Calculations on GaAlAsSb (space group Pmm2) with PET-OMAD-S (machine-learned potential) yield a Θ_D (elastic) of 293.1 K.